crystal  case  method  remark  ⁶⁹Ga isotropic HFC constant [MHz]  smallest-magnitude ⁶⁹Ga A-tensor principal value [MHz]  ⁶⁹Ga hyperfine tensor eigenvalue of second-largest magnitude [MHz]  principal value of A(⁶⁹Ga) with the largest magnitude [MHz]
a-InGaZnO4 at a low density of 5.24 g/cm³  Ga atom (neighbours O at 1.82, 1.83, 1.85 and 1.89 Å; nearest metal Zn at 3.13 Å; 4.71 Å from the defect) at an O vacancy (charge +1; the missing O was bonded to 2 Ga and 1 Zn; nearest metals Ga at 1.8 Å, Zn at 2.1 Å, Ga at 2.7 Å, Zn at 3.1 Å and Zn at 3.6 Å)  LAK on r²SCAN geometries  not checked against measurements; a learned potential made the glass; the isotropic part lacks core polarization; this form is never the stable one in HSE06  56.9  54.0  54.5  62.0
amorphous Ga-Zn oxide (Ga:Zn = 5:1)  Ga atom (neighbours O at 1.84, 1.86, 1.88 and 1.88 Å; nearest metal Ga at 3.08 Å; 4.24 Å from the defect) at an O vacancy (charge +1; the missing O was bonded to 3 Ga and 1 Zn; nearest metals Ga at 1.7 Å, Ga at 2.1 Å, Ga at 2.1 Å, Zn at 2.7 Å and Ga at 3.5 Å)  LAK on r²SCAN geometries  not checked against measurements; a learned potential made the glass; the isotropic part lacks core polarization; this form is never the stable one in HSE06  64.5  61.4  61.6  70.5
Ga2O3 in the amorphous phase  Ga atom (neighbours O at 1.84, 1.85, 1.87 and 1.89 Å; nearest metal Ga at 2.93 Å; 4.32 Å from the defect) at an O vacancy (charge +1; the missing O was bonded to 3 Ga; nearest metals Ga at 1.7 Å, Ga at 2.1 Å, Ga at 2.4 Å, Ga at 3.2 Å and Ga at 3.4 Å)  HSE06 on r²SCAN geometries  not checked against measurements; a learned potential made the glass; this method's Ga and In couplings were 30 to 70% too small in two measured radicals; the isotropic part lacks core polarization; this form is never the stable one in HSE06  54.0  52.1  52.5  57.6
amorphous In-Ga oxide (In:Ga = 1:5)  Ga atom (neighbours O at 1.86, 1.88, 1.94, 1.97 and 2.25 Å; nearest metal Ga at 3.02 Å; 4.72 Å from the defect) at an O vacancy (charge +1; the missing O was bonded to 1 In and 2 Ga; nearest metals Ga at 1.7 Å, In at 1.9 Å, Ga at 2.3 Å, Ga at 3.2 Å and Ga at 3.4 Å)  r2SCAN  not checked against measurements; a learned potential made the glass; this method's Ga and In couplings were 30 to 70% too small in two measured radicals; the isotropic part lacks core polarization; this form is never the stable one in HSE06  66.3  64.0  64.2  70.9